DFT results

Within DFT (PBEsol), a (10-10)-oriented surface of Ag3AuSe2 (silver gold selenide) (R32) (6.3 Å film) is found to have a mean nearest-neighbour distance of 2.520 Å, a slab thickness d between the centres of the outermost atoms of 5.169 Å and a minimum nearest-neighbour distance of 2.445 Å.
Within DFT (r2SCAN), a Hg dopant on an In site (next to 4 Hf, 4 In and 4 Mg) in MgHf2In3 intermetallic (P4/mmm) (8.33% Hg) (remark: doubtful: differences from other cells or methods may come from unequal k-meshes, smearings or other settings) is found to have a unit-cell parameter a of 3.118 Å and a lattice constant c of 13.25 Å.
Within DFT (PBEsol), a Sn dopant on a Ga site (next to 4 Co and 4 Fe) in FeCo3Ga4 intermetallic (P4/mmm) (1 in 16) is found to have a density of states N(E) averaged over approximately EF ± 0.4 eV of 0.675 states/eV per atom, a total spin magnetic moment of the cell of 0.000 μ_B and a maximum site-projected spin moment of 0.000 μ_B.
The (100) surface of In5N2PAs2 (Imm2) (7.8 Å film) was studied in mBEEF, where its E_vac − E_CBM equals 4.45 eV.
Within DFT (LDA), a 2D sheet of TaHf2S3Se3 (R3) (1 layer) (remark: doubtful: it includes the strain energy of another functional's geometry) is found to have a formation energy from the elements of -1.26 eV/atom.
Within DFT (LDA), the (001) surface of MgNiO3 (Pnma) (4.9 Å film) (remark: doubtful: it includes the strain energy of another functional's geometry) is found to have a γ_surf of 1.55 J m-2.
Within DFT (r2SCAN), the (11-20) surface of ZnGaAsS (R3m) (13.7 Å film) is found to have a VBM depth below vacuum of 5.54 eV.
Within DFT (r2SCAN), a Se dopant on an As site (site 1 of 2) in MgHfAs2 (magnesium hafnium arsenide) (R3m) (1 in 32) is found to have a substitution energy E_sub of -0.80 eV.
The (100) surface of Zr4PtZn (C2/m) (5.4 Å film) was studied in DFT (PBEsol), where its mean nearest-neighbour distance equals 2.755 Å, its slab thickness d between the centres of the outermost atoms equals 3.178 Å and its minimum nearest-neighbour distance equals 2.730 Å.
A H dopant on an O site (site 2 of 6) in MgZnO2 (magnesium zinc oxide) (Pm) (1 in 16) was studied in DFT (r2SCAN), where its substitution energy E_sub equals 6.28 eV.
A 2D sheet of NbCoTe2 (niobium cobalt telluride) (P3m1) (1 layer) was studied in LAK (remark: doubtful), where its E_vac − E_CBM equals 4.37 eV.
Within hybrid DFT (HSE06), zinc tantalate (P4_2/mnm) is found to have a calculated largest gap near EF of 4.503 eV and a calculated energy of the lowest unoccupied state relative to the highest occupied state of 4.503 eV. When ZnTa2O6 (Pbcn) is measured, the band gap is 4.36 eV.
A F dopant on an O site (site 4 of 4) in CuK6Si2O8 (P-1) (1 in 16) was studied in r2SCAN+D4 (remark: doubtful: it includes the strain energy of another functional's geometry), where its substitution energy E_sub equals -0.54 eV.
CuAg3Nb4O12 (copper silver niobium oxide) (P1) was studied in DFT (r2SCAN) (remark: doubtful), where its directional harmonic mean hole mass ⟨1/mh*⟩⁻¹ equals 4.696 m₀.
TaWN (tantalum tungsten nitride) (P31m) was studied in r2SCAN+SOC, where its density of states N(E) averaged over approximately EF ± 0.4 eV equals 0.419 states/eV per atom.
Sr4FeCo3N8 (strontium iron cobalt nitride) (Cm) was studied in PBEsol+DMFT, where its calculated energy gap equals 0.00 eV.
Within DFT (r2SCAN), a (101)-oriented surface of V5RhPt4 intermetallic (P4/mmm) (10.6 Å film) is found to have a work function Φ of 4.45 eV.
A Ge dopant on an Al site in 211 MAX phase vanadium aluminium carbide (1 in 8) was studied in SOGGA, where its density of states N(E) averaged over approximately EF ± 0.4 eV equals 0.533 states/eV per atom.
A (100)-oriented surface of TiPSe (Immm) (10.0 Å film) was studied in r2SCAN+SOC (remark: doubtful: it includes the strain energy of another functional's geometry), where its γ_surf equals 1.14 J m-2.
Within DFT (r2SCAN), a (101)-oriented surface of SrMnSb2 (strontium manganese antimonide) (P4/nmm) (12.2 Å film) (remark: not the ground state; doubtful: it includes the strain energy of another functional's geometry) is found to have a γ_surf of 0.75 J m-2.
A Fe dopant on a Zn site in zinc dioxide (Pa-3) (25% Fe) was studied in DFT (r2SCAN), where its total spin magnetic moment of the cell equals 0.000 μ_B and its maximum site-projected spin moment equals 2.271 μ_B.
Within DD-PBE0, a Sr dopant on a Pb site in Na2PbI4 (sodium lead iodide) (Cmmm) (1 in 4) is found to have a calculated largest gap near EF of 4.348 eV and a calculated energy of the lowest unoccupied state relative to the highest occupied state of 4.348 eV.
Within DFT (PBEsol), the (001) surface of LaNi4In6 (I-42m) (14.2 Å film) is found to have a work function Φ of 4.34 eV.
A neutral Te-site vacancy (site 2 of 3) in WMo2Te6 (tungsten molybdenum telluride) (P-6m2) (36-atom cell, from the pure elements) was studied in DFT (LDA) (remark: doubtful: it includes the strain energy of another functional's geometry), where its E_form equals 3.22 eV.
A neutral As-site vacancy in zinc diarsenide (I4_122) (24-atom cell, As-rich) was studied in hybrid DFT (HSE06) (remark: doubtful: it includes the strain energy of another functional's geometry), where its E_form equals 2.01 eV.
Within MACE-MPA-0 (machine-learned potential), a neutral Ni-site vacancy (8-fold site) in LaNi3Cu intermetallic (Imma) (30-atom cell, from the pure elements) is found to have an E_form of 0.70 eV.
Within DFT (r2SCAN), Ca3Ni7SiGe (R3m) is found to have a ρ_calc of 5.899 g/cc, a mean nearest-neighbour distance of 2.495 Å, a unit-cell parameter a of 5.184 Å, a lattice constant c of 22.92 Å, a mean bond length at the Si site for 6-fold coordination of 2.311 Å and a mean bond length at the Ge site for 6-fold coordination of 2.343 Å.
A (100)-oriented surface of Al3In2P2As3 (C2) (4.5 Å film) was studied in HISS (remark: doubtful: it includes the strain energy of another functional's geometry), where its γ_surf equals 1.32 J m-2.
A Ru dopant on a Fe site in FeCo2 intermetallic (P-3m1) (1 in 12) was studied in DFT (r2SCAN), where its unit-cell parameter a equals 4.002 Å, its lattice constant c equals 4.905 Å, its mean dopant–neighbour distance over the 8 closest atoms equals 2.496 Å and its volumetric strain based on volume per atom equals 0.769 %.
Sr2CuSi2O7 (P-421m) was studied in r2SCAN+D3(BJ), where its maximum site-projected spin moment equals 0.704 μ_B.
Ag3Al4 intermetallic (R-3m) was studied in EAM (force field) (remark: doubtful: it relaxed to a cell whose proportions differ from the given one's by over 8%), where its bulk modulus B equals 98 GPa.
Rh substituting for Te in InSiTe3 (P-31m) (1 in 18) was studied in DD-r2SCANH, where its calculated largest gap near EF equals 0.547 eV, its calculated energy of the lowest unoccupied state relative to the highest occupied state equals 0.547 eV, its total spin magnetic moment of the cell equals 1 μ_B and its maximum site-projected spin moment equals 0.596 μ_B.